First-principles data

Calculations on Sn5SbTe4 in I4/mmm with r²SCAN+rVV10 yield a single-crystal elastic constant C11 of 86.9 GPa, a single-crystal elastic constant C12 of 55.3 GPa, a single-crystal elastic constant C13 of 6.9 GPa, a single-crystal elastic constant C33 of 120 GPa, a single-crystal elastic constant C44 of 13.4 GPa and a single-crystal elastic constant C66 of 57.3 GPa.